Calculated properties

r²SCAN+rVV10 gives tetragonal CeCdP<sub>2</sub>O<sub>8</sub> (#119) a V/N of 12.1 A^3/atom. PBEsol predicts that rhombohedral GaAgSr<sub>2</sub>I (#160) has a V/N of 30.9 A^3/atom. r2SCAN gives rhombohedral Bi<sub>2</sub>SrTe<sub>4</sub> (#166) a V/N of 37.0 A^3/atom. PBEsol predicts that LaThPt2Si2 (P-6m2) has a V/N of 21.3 A^3/atom. r²SCAN+rVV10 predicts that monoclinic AuNaS<sub>2</sub> (#12) has a V/N of 22.2 A^3/atom. r2SCAN predicts that tetragonal SnLa<sub>2</sub>Ca (#123) has a V/N of 32.1 A^3/atom. r2SCAN gives rhombohedral Th<sub>2</sub>YbLa<sub>2</sub> (#166) a V/N of 34.7 A^3/atom. r2SCAN predicts that tetragonal GaLiGeSe<sub>4</sub> (#82) has a V/N of 25.4 A^3/atom.